Crystal & Space group & Case & Functional & Remark & Result \\
\hline
O1-nickel(IV) oxide & P-3m1, no. 164 & nickel-site iridium, on 1 of 9 sublattice sites & vdW-DF-cx & doubtful: the moment doesn't fit the electron count, so bands are partly filled on this k-mesh & net spin moment of the cell 0.857 μB; largest spin moment on one atom 0.372 μB \\
epsilon-indium(II) selenide & - & selenium-site vanadium (site 1 of 2), on 1 of 16 sublattice sites & r2SCAN & - & net spin moment of the cell 5 μB; largest spin moment on one atom 3.262 μB \\
RbAlS2 & Ama2, no. 40 & sulfur-site phosphorus (5-fold site), on 1 of 16 sublattice sites & LDA & - & net spin moment of the cell 1.002 μB; largest spin moment on one atom 0.292 μB \\
Hf2TiN2O3 & Amm2 & neutral Hf vacancy (site 2 of 3), 48-atom cell & HLE16 & - & net spin moment of the cell 3.999 μB; largest spin moment on one atom 1.136 μB \\
Sc2InGaN4 & Pmmm, no. 47 & neutral missing scandium atom, 32 atoms per supercell & PBEsol & doubtful: the moment doesn't fit the electron count, so bands are partly filled on this k-mesh & net spin moment of the cell 1.589 μB; largest spin moment on one atom 0.214 μB \\
lanthanum indium oxide & P6_3/mmc, no. 194 & lanthanum-site strontium, on 1 of 6 sublattice sites & HSE06 & - & net spin moment of the cell 1 μB; largest spin moment on one atom 0.106 μB \\
Mn3Fe3Co2Ni4 & P4mm, no. 99 & nickel-site platinum (site 1 of 4), 25% Pt substitution & r2SCAN & doubtful & net spin moment of the cell 23.79 μB \\
SnSi7C8 & Fmm2 & In substituting for Si (site 1 of 3), 1 in 14 & PBEsol & doubtful & net spin moment of the cell 0.158 μB; largest spin moment on one atom 0.015 μB \\
indium sulphide & - & sulfur-site bromine (site 3 of 3) in a sheet, on 1 of 12 sublattice sites & LDA & doubtful & net spin moment of the cell 0.333 μB; largest spin moment on one atom 0.091 μB \\
In4Ga3AlP8 & Cm, no. 8 & neutral missing gallium atom (site 1 of 2), 32 atoms per supercell & r2SCAN & - & net spin moment of the cell 1.05 μB; largest spin moment on one atom 0.429 μB \\
GdSeO3Cl & Pnma, no. 62 & oxygen-site phosphorus (2-fold site), on 1 of 12 sublattice sites & PBEsol+SOC & doubtful & net spin moment of the cell 28.82 μB; largest spin moment on one atom 6.742 μB; largest orbital moment on one atom, in size 0.034 μB \\
K2MnH6 & Fm-3m, no. 225 & manganese-site rhenium, on 1 of 4 sublattice sites & rVV10 & - & net spin moment of the cell 10 μB; largest spin moment on one atom 3.004 μB \\
Sr3Bi2S4Te2 & R-3m, no. 166 & neutral antisite bismuth on the tellurium sublattice, 33 atoms per supercell & r²SCAN+D3(BJ)-ATM & doubtful: the moment doesn't fit the electron count, so bands are partly filled on this k-mesh & net spin moment of the cell 0.556 μB; largest spin moment on one atom 0.112 μB \\
Ca4IrO6 & R-3c, no. 167 & iridium-site chromium, on 1 of 4 sublattice sites & r2SCAN & doubtful: the moment doesn't fit the electron count, so bands are partly filled on this k-mesh & net spin moment of the cell 6.734 μB; largest spin moment on one atom 2.422 μB \\
Sr4P2ClBr & P2/m, no. 10 & neutral interstitial lithium atom, 32 atoms per supercell & DD-RSH-CAM & doubtful & net spin moment of the cell 0.000 μB; largest spin moment on one atom 0.000 μB \\
CaAgRhH6 & F-43m, no. 216 & calcium-site sodium, on 1 of 8 sublattice sites & PBEsol & doubtful: the moment doesn't fit the electron count, so bands are partly filled on this k-mesh & net spin moment of the cell 0.646 μB; largest spin moment on one atom 0.032 μB \\